Calculated properties

When AgTiPS5 (P-1) is calculated with r2SCAN+rVV10, the mean Bader effective charge QB of Ag is 0.43 e, the mean Bader effective charge QB of Ti is 1.83 e, the mean Bader effective charge QB of P is 1.67 e and the mean Bader effective charge QB of S is -0.79 e. When HfTa2N4 (Cmcm) is calculated with r²SCAN, the modulus of the tantalum nuclear quadrupole coupling e²Qq/h is 228 MHz and the highest Ta NQR frequency is 48.9 MHz. When BaPd5Al2 (Immm) is calculated with r²SCAN, the per-atom electron population of the occupied Ba(5p) states is 5.9, the DOS-weighted average of E − EF over occupied Ba 5p states is -13.53 eV, the per-atom electron population of the occupied Pd(4d) states is 9.4, the DOS-weighted average of E − EF over occupied Pd 4d states is -3.20 eV, the per-atom electron population of the occupied Al(3p) states is 2.0 and the DOS-weighted average of E − EF over occupied Al 3p states is -3.57 eV. We ran r²SCAN on Gd3NiGa5 (P-62m) and found that its D(EF) is 0.25 per eV per atom. When CsMnInBr4 (P21/m) is calculated with r2SCAN+U+rVV10, the a-axis electron effective mass is 0.52 m_0, the electron mass parallel to the b-axis is 0.76 m_0 and the effective mass of electrons along the ab-plane normal is 14 m_0. We ran r²SCAN on PtBe12 (I4/mmm) and found that its number of interstitial electrons per formula unit is 12.95. When MgB2O4 (C2/c) is calculated with r²SCAN, the modulus of the boron nuclear quadrupole coupling e²Qq/h is 0.543 MHz and the highest B NQR frequency is 0.284 MHz. We ran r2SCAN+rVV10 on ZrAs2Se (P4mm) and found that its Re(ε) at 633 nm is -1.7 and its optical dielectric constant (imaginary part, 633 nm) is 13. We ran r²SCAN on Ba3Au2 (R-3c) and found that its ratio of absorption cross-section to particle volume for a small sphere suspended in water at wavelengths of 400 to 700 nm is 58 μm²/μm³ and its ratio of absorption cross-section to particle volume for a small sphere suspended in water at wavelengths of 700 to 1350 nm is 6.9 μm²/μm³. We ran r²SCAN on La3Ag2Ga7 (R-3m) and found that its bare plasma frequency ωpl is 3.54 eV, its root mean square (RMS) electron velocity on the Fermi surface is 5.21 ×10⁵ m/s, its resistivity–mean free path product (ρλ) is 23.1 ×10⁻¹⁶ Ω m², its ωp,min is 3.12 eV, its ωp,max is 3.73 eV and its ρλ along the most favorable axis is 20.6 ×10⁻¹⁶ Ω m². We ran r2SCAN+rVV10 on Tl2Np2ZrSe6 (C2/m) and found that its nearest-neighbour Zr–Se distance is 2.72 Å, its nearest-neighbour Np–Se distance is 2.91 Å and its nearest-neighbour Tl–Se distance is 3.23 Å. When SrCoAgP (P4/nmm) is calculated with r²SCAN, the per-atom electron population of the occupied Co(3d) states is 8.0, the DOS-weighted average of E − EF over occupied Co 3d states is -2.21 eV, the per-atom electron population of the occupied Ag(4d) states is 9.9, the DOS-weighted average of E − EF over occupied Ag 4d states is -4.79 eV, the per-atom electron population of the occupied P(3p) states is 4.1 and the DOS-weighted average of E − EF over occupied P 3p states is -4.26 eV.